According to ωB97M-V/SMD//B3LYP-D4, the 2nd TS for Si-O cleavage with HF<sub>2</sub>⁻(aq) as the etching species and the SiF<sub>3</sub>-OSi(OH)<sub>3</sub> cluster standing in for SiO<sub>2</sub> (6 further explicit waters, etchant at 1 mol/L, associative path; at this point: Si-F forms and H transfer) has a Si-O Wiberg bond order (bond to the leaving group) of 0.64, an intrinsic atomic orbital charge on the central Si of 2.03 e, an intrinsic atomic orbital charge on the leaving O of -1.03 e and a Si-F Wiberg bond order (forming bond) of 0.09. At the transition-state theory with Eckart tunneling on PBE0-D3(BJ)//ωB97X-D3(BJ) level, the reaction of GeCl<sub>4</sub> with HBr to form GeBrCl<sub>3</sub> and HCl in the gas phase (remark: the same calculation in ωB97M-V missed its lab check on rates) shows a log10 of the rate constant in cm³ molecule⁻¹ s⁻¹ (100 °C, high-pressure limit) of -29.5, a log10 of the rate constant in cm³ molecule⁻¹ s⁻¹ (200 °C, high-pressure limit) of -25.9, a log10 of the rate constant in cm³ molecule⁻¹ s⁻¹ (300 °C, high-pressure limit) of -23.6 and a log10 of the rate constant in cm³ molecule⁻¹ s⁻¹ (400 °C, high-pressure limit) of -21.9. At the rev-vdW-DF2//r2SCAN+rVV10 level, the reaction Al(OH)* + 2 F* → Al vacancy + AlF2(OH)(g) at a top Al atom (originally bonded to 3 F and 3 O) on fluorinated α-Al2O3(0001), with 10.2 F per nm² (in a rebuilt form of the surface, 1.37 nm² cell) (remark: not checked against measurements; the surface has many rebuilt forms, and lower ones may exist) shows a desorption energy of the etch product of 4.70 eV. At the r2SCAN level, an O atom (bonded to 2 Ga and 1 Zn; 3.56 Å from the defect) at interstitial H (charge -1; as H on metal; nearest metals Zn at 1.7 Å, Zn at 1.9 Å, Zn at 2.0 Å, Zn at 3.1 Å and Zn at 3.4 Å) in amorphous oxide with a metal composition of In:Ga:Zn = 1:3:6 (remark: not checked against measurements; a learned potential made the glass; usually not the lowest form at this charge; includes a lasting rearrangement of the glass; without the cell's charged background, about 0.2 eV higher per unit of positive charge; with the core hole its sign may differ) shows an initial-state O 1s binding-energy shift (relative to its element's mean in the defect-free film) of 0.30 eV and an initial-state O 1s binding-energy shift (relative to the same atom without the defect) of 0.07 eV. According to r2SCAN on HSE06 geometries, a complex of Si substituting for La and the O vacancy in hexagonal lanthana [P-3m1] (charge 0, spin 1/2, on the O site with 4 La at a mean 2.39 Å, about Cs symmetry, nucleus: La with 7 O at 2.33 to 2.77 Å, 3.85 Å from the atom with the most spin, mean of 2 alike) (remark: this charge is never the stable one) has a net spin on the atom (in its Voronoi cell) of 0.006 electrons. At the r2SCAN level, a complex of N substituting for O and Ta substituting for Hf in monoclinic hafnia (net charge 0, at the O lattice position having 4 Hf atoms 2.14 to 2.25 Å away) shows a Bader charge of Hf (one atom 4.6 Å from the defect's centre) of 2.65 e and a Bader charge of O (one atom 4.7 Å from the defect's centre) of -1.29 e. According to r2SCAN, an O atom (bonded to 1 In and 3 Zn; 3.49 Å from the defect) at interstitial H (charge -1; as a hydroxyl; nearest metals Zn at 2.3 Å, Zn at 2.5 Å, Zn at 2.5 Å, Zn at 2.6 Å and Ga at 2.9 Å) in amorphous oxide with a metal composition of In:Ga:Zn = 1:1:4 (remark: not checked against measurements; a learned potential made the glass; it may ionize in a larger cell; metals trap two of the electrons, and in HSE06 such forms are almost never as stable as charge +1; includes a lasting rearrangement of the glass; without the cell's charged background, about 0.2 eV higher per unit of positive charge; with the core hole its sign may differ) has an initial-state O 1s binding-energy shift (relative to its element's mean in the defect-free film) of -0.35 eV and an initial-state O 1s binding-energy shift (relative to the same atom without the defect) of -0.12 eV. According to r2SCAN with a full core hole, an O atom (neighbours Zn at 2.00 Å (which has 5 O), In at 2.09 Å (6 O), In at 2.12 Å (6 O); 2.66 Å from the defect) at an O vacancy (charge +2; the missing O was bonded to 4 In; nearest metals In at 2.0 Å, In at 2.5 Å, In at 2.9 Å, In at 3.0 Å and Zn at 3.2 Å) in amorphous oxide of In and Zn in the atomic ratio 5:1 (broadened by 1 eV, energy scale aligned to the experimental peak of ZnO) (remark: not checked against measurements; a learned potential made the glass; includes a lasting rearrangement of the glass) has a peak cross-section of the O K-edge absorption (1st of 2 peaks) of 0.88 Mb and a peak cross-section of the O K-edge absorption (2nd of 2 peaks) of 0.68 Mb. At the r2SCAN level, cleavage through a sheet of S on Si sites in the (111) plane of CoSi2 [Fm-3m] (fluorite-type structure, 2.05 S per nm² or 1 per 4 primitive cells of the plane, neutral cell, cut between atomic planes 1.53 Å apart, with Si outermost on both sides, with S on the relaxed surface after cleaving) shows a work function (of the face with S) of 5.03 eV. At the PBE0-D3(BJ)/SMD//B3LYP-D4 level, the aqueous reaction Si(NH<sub>2</sub>)<sub>2</sub>F-N(SiH<sub>3</sub>)<sub>2</sub> + H<sub>2</sub>PO<sub>4</sub>⁻ (Si–N scission, SiN_x cluster model) (3 extra explicit H2O, [etchant] = 1 M, associative pathway) (remark: this method missed its lab check; in ωB97M-V/SMD it lies below a neighboring minimum, so is no barrier from that side) shows a Gibbs energy of the fourth transition state relative to the separated reactants (H transfer, 25 °C) of -27.3 kJ/mol. At the RPBE//rev-vdW-DF2 level, the reaction Ti(CH3CH(CH3)O)4* → Ti(CH3CH(CH3)O)3* + CH3CH(CH3)O* on Si-terminated C54-TiSi2(111) (remark: the reactant is unbound in this method, so this means little) shows an activation barrier from the adsorbed reactant of 1.27 eV. At the DD-PBE0 on HSE06 geometries level, a complex of Zr substituting for Si and an O self-interstitial in quartz (silicon dioxide) [P3<sub>2</sub>21] (charge +1, spin 1/2, about C1 symmetry, nucleus: Si with 4 O at 1.60 to 1.63 Å, 4.16 Å from the atom with the most spin) shows a net spin on the atom (in its Voronoi cell) of 0.000 electrons.